First-principles data

With PET-OMat-S (machine-learned potential), we obtain for CoPt4Ni2Cu (space group #99) a stiffness matrix element C44 of 101.0 GPa and a ν_H of 0.319.
Calculations on KIrF6 (space group R-3m) with PBEsol yield a stiffness matrix element C44 of 5.19 GPa, a largest local spin magnetic moment μ_spin of 0.987 μ_B, a ν_H of 0.339, a longitudinal sound speed in the polycrystalline material of 2.323 km s⁻¹, a transverse acoustic velocity v_T in polycrystalline form of 1.146 km s⁻¹ and an elastic Debye temperature θ_D of 154.0 K.
Calculations on ordered TaW0.8Mo0.2 (space group #123) with PET-OMAD-S (machine-learned potential) yield a stiffness matrix element C44 of 56.26 GPa, a ν_H of 0.383, a longitudinal sound speed in the polycrystalline material of 4.189 km s⁻¹, a transverse acoustic velocity v_T in polycrystalline form of 1.826 km s⁻¹ and an elastic Debye temperature θ_D of 241.2 K.
Calculations on Ti2Nb2CN3 (space group #99) with PET-OMat-S (machine-learned potential) yield a stiffness matrix element C44 of 113.5 GPa, a ν_H of 0.276, a longitudinal sound speed in the polycrystalline material of 8.405 km s⁻¹, a transverse acoustic velocity v_T in polycrystalline form of 4.679 km s⁻¹ and an elastic Debye temperature θ_D of 708.1 K.